First-principles data

When manganese titanium selenide (Mn2TiSe4) (Cmmm, No. 65) is calculated with HSE06 hybrid DFT, the computed smallest direct gap is 0.42 eV.